DFT results

Q: What does DFT-r2SCAN give for RhThGeH (space group P-6m2)?
A: The formation enthalpy is -0.85 eV atom⁻¹.

Q: What does DFT-r2SCAN give for Nd3LuN4 (space group P4/mmm) (temperature: 600, doping: 20) (remark: 4f levels left out)?
A: The two-signed Seebeck coefficient at 600 K is -59 uV/K and the p-type power factor along the optimal axis relative to the polycrystalline average is 1.08.

Q: What does r2SCAN+rVV10 give for InAgRb2Br6 (space group Fm-3m)?
A: The formation enthalpy is -1.31 eV atom⁻¹.

Task: estimate the vdW-DF-cx result for Zr3I2Br4 (space group Cm).
Answer: calculated minimum direct band gap 1.13 eV

Task: estimate the derived from G0W0@r2SCAN (with r2SCAN's spin-orbit coupling added) result for anti-Ruddlesden–Popper Ba4As2O.
Answer: calculated abs(E_g(G0W0+SOC) − 1.7 eV) 0.16 eV

Task: estimate the DFT-PBEsol result for TaPd2 (space group Immm).
Answer: crystal density 14.28 g/cm³ and DOS at the Fermi level 0.59 per eV per atom

Task: estimate the DFT-r2SCAN result for CuZr2H (space group I-4m2).
Answer: calculated band-gap energy 0.00 eV

Q: What does DFT-r2SCAN give for RuMoB3 (space group P6_3mc)?
A: The formation enthalpy is -0.28 eV atom⁻¹.

Q: What does r2SCAN+rVV10 with independent particles and HSE06's gap, at long wavelengths give for Ba2SbCl (space group R-3m)?
A: The long-wavelength birefringence in the independent-particle approximation is 0.017 and the n(0) (IPA) is 2.54.

Q: What does r2SCAN+rVV10 give for LiAsTe2 (space group R-3m)?
A: The V/N is 25.3 A^3/atom.

Task: estimate the r2SCAN+rVV10 result for SnN2H4F2 (space group C2/m).
Answer: calculated band-gap energy 3.75 eV

Task: estimate the DFT-r2SCAN result for tin(II) monofluorophosphate (SnPO3F) (space group R3).
Answer: crystal density 3.39 g/cm³, decomposition energy (negative if stable) 34 meV/atom and E_coh 4.88 eV atom⁻¹

Task: estimate the DFT-r2SCAN result for Zn4CsGeAs2 (space group P4/mmm).
Answer: net spin moment 0.00 μ_B/atom

Task: estimate the DFT-r2SCAN result for SrPtRh2O6 (space group Cmmm).
Answer: crystal density 8.11 g/cm³, decomposition energy (negative if stable) 25 meV/atom, E_coh 4.89 eV atom⁻¹ and DOS at the Fermi level 0.36 per eV per atom

Q: What does DFT-r2SCAN give for Sn3O4 (space group Pnma)?
A: The V/N is 20.6 A^3/atom.

Task: estimate the G0W0@r2SCAN result for CaTeO4 (space group Pbcn).
Answer: min. E_g^dir (G0W0, r2SCAN start) 5.33 eV and difference between the direct and fundamental band gaps (G0W0 from r2SCAN) 0.00 eV

Q: What does DFT-HSE06 give for hexagonal La2O2S (space group P-3m1)?
A: The calculated band-gap energy is 4.09 eV.

Q: What does DFT-r2SCAN give for FeTc2Ge (space group Fm-3m)?
A: The spin polarization of the current (negative for minority spin) is 0.0 %, the minimum directional plasma frequency is 4.51 eV, the largest principal plasma frequency is 4.51 eV, the product of bulk resistivity and electron mean free path is 10.6 10⁻¹⁶ Ω m², the best-axis resistivity scaling figure of merit ρ_0 × λ is 10.6 10⁻¹⁶ Ω m² and the resistivity scaling figure of merit ρ_0 × λ (worst axis) is 10.6 10⁻¹⁶ Ω m².

Q: What does DFT-r2SCAN give for KPt3C7N7 (space group C222_1)?
A: The calculated band-gap energy is 1.52 eV.

Q: What does PBEsol with the coupling to phonons give for BaAsH (space group Cmcm)?
A: The γ is 3.45 mJ/(mol K²).

Q: What does DFT-HSE06 give for TiBaSi2O7 (space group P4bm)?
A: The calculated minimum direct band gap is 5.27 eV.

Q: What does DFT-HSE06 give for barium hydride iodide (BaHI) (space group P-6m2)?
A: The calculated band-gap energy is 4.01 eV.

Q: What does DFT-r2SCAN give for NaAcS2 (space group P3m1) (remark: without LO-TO splitting)?
A: The top zone-centre optical mode is 262 1/cm.

Task: estimate the DFT-r2SCAN result for ZrYN2 (space group R-3m).
Answer: formation enthalpy -1.97 eV atom⁻¹

Q: What does DFT-r2SCAN give for cadmium indium sulfide (CdIn2S4) (space group P-3m1)?
A: The formation enthalpy is -0.75 eV atom⁻¹.

Q: What does r2SCAN+rVV10 give for sodium orthotitanate (Na4TiO4) (space group Cmcm)?
A: The crystal density is 2.73 g/cm³, the decomposition energy (negative if stable) is 50 meV/atom and the E_coh is 4.60 eV atom⁻¹.

Q: What does r2SCAN+rVV10 give for Tl6Sr7Br2 (space group Fm-3m)?
A: The crystal density is 6.25 g/cm³, the decomposition energy (negative if stable) is 177 meV/atom, the E_coh is 2.78 eV atom⁻¹ and the DOS at the Fermi level is 0.61 per eV per atom.

Q: What does DFT-r2SCAN give for monoclinic germanium arsenide (space group C2/m)?
A: The calculated Kane parameter E_p for the transition across the lowest direct bandgap is 1.61 eV and the calculated absorption onset relative to the band gap is 0.49 eV.

Q: What does an optimally tuned hybrid (PBE-based) give for BiSbF6 (space group Pm)?
A: The tuned fraction of short-range exact exchange is 36.2 % and the spread Ω of the Wannier function used in the optimal tuning is 0.61 Å².

Task: estimate the DFT-r2SCAN result for CsKLiGaF6 (space group F-43m).
Answer: static dielectric constant 15.1

Q: What does DFT-r2SCAN give for RuFeSr2O4 (space group I4/mmm)?
A: The m_h* along the heaviest direction is 13.396 m₀ and the energy separation between the highest and second-highest valence bands at the VBM k-point is 0.68 eV.

Task: estimate the r2SCAN+rVV10 result for Ga7Cs (space group R-3m).
Answer: formation enthalpy -0.17 eV atom⁻¹